DFT results

1. Mg3Mn3As4O16 in P21/c: r2SCAN+U calculated bandgap 2.60 eV
2. Bi2Pd9V in P4/mmm: r2SCAN Bi 6p PDOS per atom integrated over occupied states 3.0, occupied Bi 6p band center relative to the Fermi level -4.68 eV
3. CuPtZrSi2 in I-4m2: r2SCAN (remark: metallic, and in good metals electrons carry most of the heat) K/G 2.24, longitudinal wave speed cL 5.65 km/s, shear wave velocity 2.99 km/s, average sound velocity 3.34 km/s, Debye temperature 403 K, minimum lattice thermal conductivity κ_min 1.1 W/m-K
4. MnScSb2 in P4/nmm: r2SCAN C11 121 GPa, C12 61.5 GPa, C13 36.9 GPa, C33 106 GPa, C44 36.2 GPa, C66 55.5 GPa
5. shandite-type Sn2Rh3S2: r2SCAN distance between the nearest rhodium and sulfur atoms 2.30 Å, distance between the nearest rhodium and tin atoms 2.76 Å, distance between the nearest tin and sulfur atoms 2.82 Å
6. Ag3Sn in P-6m2: r2SCAN worst-axis ρ0λ 11.7 ×10⁻¹⁶ Ω m²
7. Ba2CaGa2 in R-3m: r2SCAN Ga–Ga nearest-neighbor distance 2.51 Å, distance between the nearest barium and gallium atoms 3.33 Å, distance between the nearest calcium and gallium atoms 3.74 Å
8. TmDy3Tl4S8 in R-3m: r2SCAN+rVV10 (remark: 4f levels left out) calculated band-gap energy (incl. SOC) 1.51 eV